Formula, Symmetry, Case, Method, Result
O3-NaCoO2, R-3m, temperature: 300, r2SCAN+U, "phonon thermal conductivity κ_ph in the direction where it is highest, from the Boltzmann equation with r2SCAN+U at 300 K 52.98 W/(m·K); lowest directional κ_L at 300 K (r²SCAN+U) 16.09 W/(m·K); lattice thermal conductivity anisotropy κ_max/κ_min at 300 K (r2SCAN+U) 3.3; average lattice thermal conductivity of the isotopically pure crystal at 300 K (BTE, r2SCAN+U) 40.71 W/(m·K); mean relative phonon linewidth at 300 K (r2SCAN+U) 0.8 %; wave-like tunneling fraction of the lattice thermal conductivity at 300 K from the Boltzmann transport equation with r2SCAN+U 0.0 %"
LaScSi, I4/mmm, -, r2SCAN+rVV10, net magnetization 0.33 Bohr magnetons per atom